First-principles data

CH<sub>4</sub> on defective single-layer MoS<sub>2</sub> (unsupported), with 1 in 16 S sites of the top S layer vacant, molecularly adsorbed at 0.72 per nm²; r2SCAN+rVV10; minimum nonbonded H(ads)···S(surf) distance: 3.06 Å; maximum adsorption-induced C–H bond length change: 0.002 Å